According to HSE06, Sn7Pb in P-43m, No. 215 has a polycrystalline longitudinal sound velocity of 3.485 km s⁻¹, a transverse acoustic velocity vT in polycrystalline form of 1.996 km s⁻¹ and a Debye temperature from elastic wave velocities of 200.0 K.
At the PET-OMAD-S+D3(BJ) (machine-learned potential) level, Zn3CdO2S2 in C2, No. 5 ((001) in-plane biaxial strain of +2%) shows an elastic strain energy of 3.975 meV per atom and an average in-plane normal stress (+ tensile, − compressive) of 2.002 GPa.
At the MACE-MPA-0 (machine-learned potential) level, MgTiZn in P4/nmm (remark: doubtful: it relaxed to a cell whose proportions differ from the given one's by over 8%) shows a formation energy of -0.11 eV per atom.
At the DD-RSH-CAM level, MgCdZn4Se2Te4 in C222, No. 21 (sheared by +1.2% between the [100] and [010] axes) shows a theoretical smallest valence-to-conduction band gap at the same k-point of 2.402 eV.
At the PBEsol level, MoZnAl2 in I4/mmm, No. 139 (remark: doubtful) shows an unscreened plasma frequency along c of 2.222 eV.
At the HSE06 level, V2O2IBr3 in P1, No. 1 shows a highest spin magnetic moment among all atomic sites of 0.847 μB.
According to HSE06, Sc2N in P63mc, No. 186 has a mean atomic volume of 16.0 Å³/atom.
At the PBEsol level, La5YAu4Li2 in I4mm, No. 107 shows a formation energy of -0.48 eV per atom.